When Rh3Zr2Sc (P4/mmm) is calculated with r²SCAN, the interband contribution to ε2 at 0.5 eV is 69, the interband contribution to ε2 at 0.75 eV is 32, the interband contribution to ε2 at 1 eV is 20, the interband contribution to ε2 at 1.25 eV is 16, the interband contribution to ε2 at 1.5 eV is 15 and the interband contribution to ε2 at 2 eV is 11.

We ran r2SCAN+rVV10 on Pu2SbTe (P4/mmm) and found that its interband contribution to ε2 at 3 eV is 6.6 and its interband contribution to ε2 at 5 eV is 8.8.

When Ga2Sr3Si4 (C2/m) is calculated with r²SCAN, the interband contribution to ε2 at 0.5 eV is 20, the interband contribution to ε2 at 0.75 eV is 10, the interband contribution to ε2 at 1 eV is 13, the interband contribution to ε2 at 1.25 eV is 17, the interband contribution to ε2 at 1.5 eV is 16 and the interband contribution to ε2 at 2 eV is 16.

When BaIr2BP (I4mm) is calculated with r²SCAN, the interband contribution to ε2 at 0.5 eV is 7.5, the interband contribution to ε2 at 0.75 eV is 14, the interband contribution to ε2 at 1 eV is 15, the interband contribution to ε2 at 1.25 eV is 19, the interband contribution to ε2 at 1.5 eV is 22 and the interband contribution to ε2 at 2 eV is 12.

We ran r2SCAN+rVV10 on WMo3Te2Se4S2 (P3m1) and found that its interband contribution to ε2 at 0.5 eV is 0.02, its interband contribution to ε2 at 0.75 eV is 0.08, its interband contribution to ε2 at 1 eV is 0.43, its interband contribution to ε2 at 1.25 eV is 2.0, its interband contribution to ε2 at 1.5 eV is 4.3 and its interband contribution to ε2 at 2 eV is 9.3.

We ran r²SCAN on PdAsSe (P2_1/c) and found that its interband contribution to ε2 at 3 eV is 14 and its interband contribution to ε2 at 5 eV is 5.5.

When AuTi2N (Cmcm) is calculated with r²SCAN, the interband contribution to ε2 at 0.5 eV is 66, the interband contribution to ε2 at 0.75 eV is 42, the interband contribution to ε2 at 1 eV is 40, the interband contribution to ε2 at 1.25 eV is 32, the interband contribution to ε2 at 1.5 eV is 28 and the interband contribution to ε2 at 2 eV is 20.

When Bi4GaBa2 (I4/mmm) is calculated with r2SCAN+rVV10, the interband contribution to ε2 at 3 eV is 5.7 and the interband contribution to ε2 at 5 eV is 4.6.

We ran r²SCAN on Ag17Ca2 (R-3m) and found that its interband contribution to ε2 at 3 eV is 1.2 and its interband contribution to ε2 at 5 eV is 4.2.

We ran r²SCAN on Pt6B (C2/c) and found that its interband contribution to ε2 at 0.5 eV is 96, its interband contribution to ε2 at 0.75 eV is 61, its interband contribution to ε2 at 1 eV is 42, its interband contribution to ε2 at 1.25 eV is 32, its interband contribution to ε2 at 1.5 eV is 26 and its interband contribution to ε2 at 2 eV is 17.

When PdSc2Se (Cmcm) is calculated with r²SCAN, the interband contribution to ε2 at 3 eV is 10 and the interband contribution to ε2 at 5 eV is 7.9.

When Ag3SeF2 (Immm) is calculated with r²SCAN, the interband contribution to ε2 at 3 eV is 3.4 and the interband contribution to ε2 at 5 eV is 4.8.

We ran r²SCAN on La2MgPd4Sb3 (P-4m2) and found that its interband contribution to ε2 at 3 eV is 10 and its interband contribution to ε2 at 5 eV is 7.9.

We ran r²SCAN on SrMgRh (P-62m) and found that its interband contribution to ε2 at 3 eV is 11 and its interband contribution to ε2 at 5 eV is 3.3.

When AgCaO2 (Pmma) is calculated with r²SCAN, the interband contribution to ε2 at 0.5 eV is 1.7, the interband contribution to ε2 at 0.75 eV is 0.44, the interband contribution to ε2 at 1 eV is 0.08, the interband contribution to ε2 at 1.25 eV is 0.02, the interband contribution to ε2 at 1.5 eV is 1.5 and the interband contribution to ε2 at 2 eV is 9.4.

We ran r²SCAN on AlPt6Pd5 (Immm) and found that its interband contribution to ε2 at 3 eV is 11 and its interband contribution to ε2 at 5 eV is 4.5.

When Pt2Ta4C (Fd-3m) is calculated with r²SCAN, the interband contribution to ε2 at 0.5 eV is 88, the interband contribution to ε2 at 0.75 eV is 57, the interband contribution to ε2 at 1 eV is 45, the interband contribution to ε2 at 1.25 eV is 27, the interband contribution to ε2 at 1.5 eV is 23 and the interband contribution to ε2 at 2 eV is 24.

We ran r²SCAN on RuTiBaP2 (I-4m2) and found that its interband contribution to ε2 at 0.5 eV is 10, its interband contribution to ε2 at 0.75 eV is 11, its interband contribution to ε2 at 1 eV is 17, its interband contribution to ε2 at 1.25 eV is 17, its interband contribution to ε2 at 1.5 eV is 15 and its interband contribution to ε2 at 2 eV is 14.

When Pt8PdW2 (C2/m) is calculated with r²SCAN, the interband contribution to ε2 at 3 eV is 20 and the interband contribution to ε2 at 5 eV is 7.2.

We ran r²SCAN on Zn2Cu2BaAs3 (Cmcm) and found that its interband contribution to ε2 at 0.5 eV is 25, its interband contribution to ε2 at 0.75 eV is 15, its interband contribution to ε2 at 1 eV is 11, its interband contribution to ε2 at 1.25 eV is 5.3, its interband contribution to ε2 at 1.5 eV is 3.7 and its interband contribution to ε2 at 2 eV is 5.6.

When ZnPd5 (R32) is calculated with r²SCAN, the interband contribution to ε2 at 3 eV is 12 and the interband contribution to ε2 at 5 eV is 5.7.

When Ga4In2Mg (Cmmm) is calculated with r²SCAN, the interband contribution to ε2 at 0.5 eV is 143, the interband contribution to ε2 at 0.75 eV is 119, the interband contribution to ε2 at 1 eV is 87, the interband contribution to ε2 at 1.25 eV is 63, the interband contribution to ε2 at 1.5 eV is 44 and the interband contribution to ε2 at 2 eV is 22.

We ran r²SCAN on Zn13Ru (C2/m) and found that its interband contribution to ε2 at 3 eV is 23 and its interband contribution to ε2 at 5 eV is 5.5.

When RhRu2YB2 (Cmmm) is calculated with r²SCAN, the interband contribution to ε2 at 0.5 eV is 25, the interband contribution to ε2 at 0.75 eV is 32, the interband contribution to ε2 at 1 eV is 44, the interband contribution to ε2 at 1.25 eV is 35, the interband contribution to ε2 at 1.5 eV is 24 and the interband contribution to ε2 at 2 eV is 13.

We ran r²SCAN on GaCuIrNi (Pmmm) and found that its interband contribution to ε2 at 3 eV is 11 and its interband contribution to ε2 at 5 eV is 6.9.

When VMoRhPt (Pmmm) is calculated with r²SCAN, the interband contribution to ε2 at 0.5 eV is 44, the interband contribution to ε2 at 0.75 eV is 29, the interband contribution to ε2 at 1 eV is 41, the interband contribution to ε2 at 1.25 eV is 48, the interband contribution to ε2 at 1.5 eV is 44 and the interband contribution to ε2 at 2 eV is 44.

When CaPd4InSn2 (R-3m) is calculated with r²SCAN, the interband contribution to ε2 at 0.5 eV is 63, the interband contribution to ε2 at 0.75 eV is 25, the interband contribution to ε2 at 1 eV is 13, the interband contribution to ε2 at 1.25 eV is 13, the interband contribution to ε2 at 1.5 eV is 13 and the interband contribution to ε2 at 2 eV is 9.5.

When Y5As4S (Immm) is calculated with r²SCAN, the interband contribution to ε2 at 0.5 eV is 2.3, the interband contribution to ε2 at 0.75 eV is 0.65, the interband contribution to ε2 at 1 eV is 0.36, the interband contribution to ε2 at 1.25 eV is 0.32, the interband contribution to ε2 at 1.5 eV is 1.2 and the interband contribution to ε2 at 2 eV is 5.8.

We ran r²SCAN on AgGa5Sn (P4/mmm) and found that its interband contribution to ε2 at 0.5 eV is 96, its interband contribution to ε2 at 0.75 eV is 85, its interband contribution to ε2 at 1 eV is 76, its interband contribution to ε2 at 1.25 eV is 63, its interband contribution to ε2 at 1.5 eV is 39 and its interband contribution to ε2 at 2 eV is 21.

When Al4Ru5Zr (P4/mmm) is calculated with r²SCAN, the interband contribution to ε2 at 3 eV is 13 and the interband contribution to ε2 at 5 eV is 8.4.

When SnPd9Sb2 (P4/mmm) is calculated with r²SCAN, the interband contribution to ε2 at 0.5 eV is 51, the interband contribution to ε2 at 0.75 eV is 16, the interband contribution to ε2 at 1 eV is 21, the interband contribution to ε2 at 1.25 eV is 34, the interband contribution to ε2 at 1.5 eV is 43 and the interband contribution to ε2 at 2 eV is 33.

When Ni3Ti (P6_3/mmc) is calculated with r²SCAN, the interband contribution to ε2 at 3 eV is 25 and the interband contribution to ε2 at 5 eV is 8.7.